a bilayer of HfSSe (S-Hf-Se from the bottom) on HfSe2 in AbC AbC stacking, sites lettered from the bottom, anions in capitals, strained to a common lattice; r2SCAN+rVV10 (remark: not checked against measurements); valence band maximum relative to the vacuum above (at Γ): -5.862 eV; share of the valence band maximum on layer 1 from the bottom: 99 %; share of the valence band maximum on layer 2 from the bottom: 1 %; conduction band minimum relative to the vacuum above (at M): -5.065 eV; share of the conduction band minimum on layer 1 from the bottom: 71 %; share of the conduction band minimum on layer 2 from the bottom: 29 %